crystal & space group & system & observed & functional & theoretical band gap [eV] \\
\hline
AgScS₂ & P3m1 & no spin & - & r2SCAN+rVV10 & 1.77 \\
Tl₂SiSe₃ & P-1 & - & Tl2SiSe3 (phase not stated): band gap = 2.1 eV & HSE06 & 2.04 \\
LuTeCl & Pmmn & - & - & HSE06 & 1.74 \\
Ca(N₃)₂ & Fddd & - & - & HSE06 & 4.76 \\
In₂Al₂AsP₃ & Pc & - & - & r2SCAN & 1.96 \\
KMgRhF₆ & F-43m & no spin & - & rev-vdW-DF2 & 1.56 \\
PtSbTe & P2₁3 & - & - & r2SCAN & 0.00 \\
HfTiCCl₂ & P3m1 & - & - & r2SCAN+rVV10 & 0.00 \\
Li2NiH5 & P4/mmm & - & - & r2SCAN & 0.00 \\
C₃N₄ & P-6m2 & - & - & HSE06 & 2.85 \\
TaSiAs & P4/nmm & - & - & HSE06 & 0.00 \\
KF₃ & I4/mcm & - & - & vdW-DF3-opt2 & 2.29 \\
KLiZn2As2 & P-3m1 & - & - & HSE06 & 1.19 \\
Sc₃Be₃SiAs & R3m & - & - & r2SCAN+rVV10 & 0.00 \\
CoNiAs₂ & Pnnm & no spin & - & r2SCAN & 0.00 \\
LaRhP & P6₃/mmc & - & LaRhP (I41md): band gap = 0 eV (a metal, no gap) & PBE & 0.00 \\